DFT results

* H-passivated 4H-SiC(0001) with one H atom per top-layer Si, tricarbonyl(2,3-dimethylbutadiene)ruthenium adsorbed, 0.98 nm² supercell: r2SCAN+rVV10 (remark: on the hexagonally stacked one of this polytype's two terraces) shortest H–H distance between the molecule and the surface 2.26 Å, Q_Bader(adsorbate) -0.03 e
* clean (110) facet of W, H2 adsorbed on a full inhibitor layer of N,N-dimethylaniline (bound by PhNMe2 → C8H10N* + ½ H2; 2.0 per nm²), 1.48 nm² supercell: r2SCAN+rVV10 shortest H–H distance between the molecule and the surface 2.40 Å, Q_Bader(adsorbate) -0.01 e
* a-WO3 with 4.1 OH/nm² (W native oxide model), H2 adsorbed on a full inhibitor layer of 3-hexyne (bound by hexyne + H* → C6H11*; 2.7 per nm²), 1.46 nm² supercell: r2SCAN+rVV10 (remark: one patch of a glass that a learned potential made) shortest H–H distance between the molecule and the surface 2.29 Å, Q_Bader(adsorbate) 0.01 e
* amorphous HfO2 with 6.7×10¹⁴ OH/cm², tetrakis(dimethylamido)hafnium adsorbed on a full inhibitor layer of CF3COOH (bound by CF3COOH + OH* → C2O2F3* + H2O; 4.2 per nm²), 1.19 nm² supercell: r2SCAN+rVV10 (remark: one patch of a glass that a learned potential made) shortest H–H distance between the molecule and the surface 1.83 Å, precursor Hf height relative to the top of the undisturbed layer (highest heavy atom) 1.8 Å
* uncovered cubic TaN(100) in a distorted form, H2 adsorbed on a full inhibitor layer of pyridine (bound by pyridine → C5H4N* + ½ H2; 5.2 per nm²), 1.54 nm² supercell: r2SCAN+rVV10 (remark: its electronic state is in doubt; the ideal slab's distortion is peculiar to this cell) shortest H–H distance between the molecule and the surface 2.61 Å, Q_Bader(adsorbate) 0.00 e
* TiN(111) with a full layer of O in the places of the next N, and H on one O in three, carrying the product of O-H* + MoOF4 → O-MoOF3* + HF, H2 adsorbed, 0.93 nm² supercell: r2SCAN+rVV10 shortest H–H distance between the molecule and the surface 2.03 Å, Q_Bader(adsorbate) 0.01 e
* amorphous InGaZnO4 surface of 6.9 OH/nm² carrying the O-MoOCl3* product of the MoOCl4 step O-H* + MoOCl4 → O-MoOCl3* + HCl, H2 adsorbed, 1.16 nm² supercell: r2SCAN+rVV10 (remark: one patch of a glass that a learned potential made; the precursor's own reaction is doubtful; the reference surface relaxed to a lower form; the slab has a lower form) shortest H–H distance between the molecule and the surface 2.16 Å, Q_Bader(adsorbate) 0.01 e